PdRb$_{2}$C$_{2}$ (P$\bar{3}$m1), (0001) in-plane biaxial strain of -0.75% by PBE => frequency of the lowest Γ-point optical mode (negative values denote imaginary frequencies) 38.57 cm^-1, average electronic part of the relative permittivity 5.026, isotropically averaged refractive index n(λ → ∞) 2.242